Formula & System & Functional & Remark & Quadrupole coupling eQVzz/h of ¹⁴N [MHz] & Net spin on the atom (in its Voronoi cell) [electrons] \\
\hline
aluminum nitride (AlN) & O-Si pair (O_N–Si_Al), charge +1, spin 1/2, about Cs symmetry, nucleus: N with 1 Si at 1.78 Å and 3 Al at 1.92 to 1.95 Å, 1.78 Å from the atom with the most spin, mean of 2 alike & r²SCAN on HSE06 geometries & this charge is never the stable one & 1.03 & 0.060 \\